Simulation summary

With r2SCAN, we obtain for the (101) surface of TiGeO4 (I-4m2) a surface energy γ of 0.90 J/m^2. With r2SCAN, we obtain for Mg8Cu2AgIn3 (P4/mmm) a shear modulus of 24 GPa and an E of 64 GPa. Calculations on InSn7As2 (P1) with r2SCAN+rVV10 yield a shear modulus of 8 GPa and an E of 21 GPa. Calculations on Na<sub>2</sub>Al<sub>2</sub>GeSb (#99) with vdW-DF3-opt2 yield a total magnetic moment per atom of 0.00 μB per atom. With Boltzmann equation in r2SCAN+U, we obtain for NiSn(BO<sub>3</sub>)<sub>2</sub> (#148) (temperature: 300) (remark: without scattering by spins) a directionally averaged κ<sub>L</sub> at 300 K (BTE, r2SCAN+U) of 17.05 W/(m·K), a smallest eigenvalue of the κ<sub>lat</sub> tensor (r2SCAN+U, T = 300 K) of 14.6 W/(m·K) and a lattice thermal conductivity anisotropy κ<sub>max</sub>/κ<sub>min</sub> at 300 K (r2SCAN+U, BTE) of 1.25. Calculations on Na<sub>2</sub>MgSiS<sub>4</sub> (#15) with HSE06 yield a calculated bandgap energy of 3.88 eV. Calculations on IrSiTe<sub>3</sub> (#148) with HSE06+D3 yield an enthalpy of formation of -0.30 eV per atom. With r2SCAN, we obtain for BeCdZn<sub>2</sub>P<sub>4</sub> (#4) a shear modulus of 47 GPa and an E of 117 GPa. Calculations on Si<sub>3</sub>B<sub>4</sub>O<sub>12</sub> (#5) with r2SCAN+rVV10 yield a crystallographic density D<sub>x</sub> of 2.51 g/cc, an energy above the convex hull of competing phases of 36 meV per atom and a cohesion energy of 6.62 eV per atom. Calculations on Cd<sub>3</sub>Te<sub>2</sub>S (#157) (carriers: both) with HSE06 with spin-orbit coupling where it matters, at 300 K yield a HSE06 electron DOS mass of 0.13 m_0 and a hole density-of-states effective mass (HSE06) of 0.50 m_0. Calculations on the (331) surface of Ni<sub>2</sub>BeAl (#225) (no spin) with r2SCAN yield a surface energy γ of 2.19 J/m^2. With r2SCAN, we obtain for Pt<sub>4</sub>InBi<sub>3</sub> (#187) an enthalpy of formation of -0.36 eV per atom. Calculations on ZnBe4Te4Se (R3m) with HSE06 yield a calculated E<sub>g</sub> (direct) of 2.57 eV, a calculated energy gap including spin-orbit interaction of 2.26 eV, a crystallographic density D<sub>x</sub> of 5.10 g/cc and an energy above the convex hull of competing phases of 34 meV per atom. Calculations on LaTe2S (Cmcm) with r2SCAN+rVV10 yield a shear modulus of 27 GPa and an E of 68 GPa. With HSE06, we obtain for cubic aluminum antimonide a calculated bandgap energy of 1.77 eV. When it is measured, the band gap is 1.63 eV (300 K, bulk). Calculations on CaCdO₆Ti₂ (No. 11) with r2SCANh yield a total magnetic moment per atom of 0.00 μB per atom. With HSE06+D3, we obtain for LiGeN (#160) a calculated E<sub>g</sub> (direct) of 2.66 eV and a crystallographic density D<sub>x</sub> of 4.33 g/cc. Calculations on Ta<sub>2</sub>Ni<sub>3</sub>Si (#194) with r2SCAN yield a maximum on-site magnetic moment of 0.57 Bohr magnetons, a μ<sub>0M</sub> of 0.44 T, a Fermi-level spin polarization magnitude of 5 % and a FM stabilisation energy against the most favourable competing order of 17 meV per magnetic atom. With vdW-DF-cx, we obtain for Tb3ThC2 (R-3m) (remark: 4f moments left out) a total magnetic moment per atom of 0.00 μB per atom. With HSEsol, we obtain for Ag<sub>3</sub>Sn<sub>2</sub>Si<sub>3</sub>P<sub>6</sub> (#217) a calculated bandgap energy of 0.39 eV. With r2SCAN+rVV10, we obtain for CaCuP (#194) a crystallographic density D<sub>x</sub> of 4.11 g/cc, an energy above the convex hull of competing phases of -125 meV per atom, a cohesion energy of 4.30 eV per atom and a density of states at the Fermi level of 0.04 per eV per atom. Calculations on zinc blende tin carbide with HSE06+D3 yield an enthalpy of formation of 0.72 eV per atom. Calculations on ScHf<sub>7</sub>Os<sub>8</sub> (#139) with r2SCAN yield a shear modulus of 127 GPa and an E of 321 GPa. Calculations on NdBi<sub>2</sub> (#63) with r2SCAN+rVV10 yield a largest plasma energy ħω_p along any direction of 6.03 eV and a range of the plasma energy ħω_p over all directions (highest minus lowest) of 2.47 eV. With r2SCAN+rVV10, we obtain for Ca2AlGeO6 (Fm-3m) a shear modulus of 116 GPa and an E of 291 GPa. Calculations on ordered Ge<sub>0.9</sub>Si<sub>0.1</sub> (#160) with r2SCAN yield a total magnetic moment per atom of 0.00 μB per atom. Calculations on Sr<sub>4</sub>HgMn<sub>2</sub>O<sub>9</sub> (#150) with r2SCAN+U yield a B<sub>0</sub> of 110 GPa. Calculations on MgTi<sub>2</sub>N<sub>3</sub> (#71) (spin-orbit: if heavy) with r2SCAN yield a phonon-limited resistivity at 300 K along the most conductive direction (r2SCAN, with any spin-orbit correction) of 22.86 μΩ-cm, a r2SCAN electrical resistivity anisotropy ratio (max/min, including any SOC correction) of 1.57, a phonon-limited resistivity at 77 K from the Ziman formula (r2SCAN, including any spin-orbit correction) of 1.41 μΩ-cm, a phonon-limited (1/ρ)(dρ/dT) at T = 300 K of 0.473 % per K, a τ<sub>Drude</sub> (300 K, r2SCAN, SOC-corrected where applicable) of 8.9 fs and an ω<sub>p</sub> (r2SCAN + SOC correction, if any) of 4.57 eV. With r2SCAN, we obtain for Nb<sub>2</sub>Ru<sub>6</sub>B (#225) a crystallographic density D<sub>x</sub> of 10.81 g/cc, an energy above the convex hull of competing phases of 6 meV per atom, a cohesion energy of 6.62 eV per atom and a density of states at the Fermi level of 0.67 per eV per atom. Calculations on the (01-12) surface of CaCrTi(PO<sub>4</sub>)<sub>3</sub> (#161) with r2SCAN+U yield a surface energy γ of 0.93 J/m^2. Calculations on Si3C4 (Pna21) with r2SCAN yield a maximum thickness-extensional electromechanical coupling k_t² of 0.2 %, a maximum longitudinal piezoelectric coefficient d<sub>33</sub> of 3.3 pC/N, a highest longitudinal piezoelectric stress constant of 0.14 C/m2, a largest thin-film transverse piezoelectric coefficient e31,f of 0.27 C/m2, a maximum piezoelectric voltage constant g<sub>33</sub> of 38.4 mV m/N and a maximum energy harvesting figure of merit e<sub>31</sub>,f²/ε of 0.9 GPa. Calculations on disilver fluoride (Ag<sub>2</sub>F) (#166) (spin-orbit: if heavy) with r2SCAN yield a phonon-limited resistivity at 300 K along the most conductive direction (r2SCAN, with any spin-orbit correction) of 8.56 μΩ-cm, a r2SCAN electrical resistivity anisotropy ratio (max/min, including any SOC correction) of 7.80, a phonon-limited resistivity at 77 K from the Ziman formula (r2SCAN, including any spin-orbit correction) of 2.05 μΩ-cm, a d ln ρ<sub>e</sub>-ph/dT at T = 300 K (r2SCAN, SOC-corrected where applicable) of 0.360 % per K, a τ<sub>Drude</sub> (300 K, r2SCAN, SOC-corrected where applicable) of 17.5 fs and an ω<sub>p</sub> (r2SCAN + SOC correction, if any) of 4.82 eV.